First-principles data

We ran r²SCAN on tetragonal ZnRh9Mg2 in P4/mmm, #123 and found that its mean atomic volume is 14.0 Å^3/atom.
When hexagonal Hg3FrF9 in P6/mmm, #191 is calculated with r²SCAN, the per-atom electron population of the occupied Hg(5d) states is 9.6, the occupied Hg 5d band centre relative to E_F is -4.78 eV, the per-atom electron population of the occupied F(2p) states is 5.7 and the occupied F 2p band centre relative to E_F is -2.76 eV.
We ran r²SCAN on tetragonal Fe5V4Ti in P4/mmm, #123 and found that its volume-normalized absorption cross section of a small nanosphere in water (400–700 nm) is 11 μm²/μm³ and its volume-normalized absorption cross section of a small nanosphere in water (700–1350 nm) is 5.9 μm²/μm³.
We ran HSE06 on Cs2LiCl3 in Cmcm and found that its calculated smallest direct band-gap energy E_g,dir is 6.63 eV and its calculated E_g^SOC is 6.59 eV.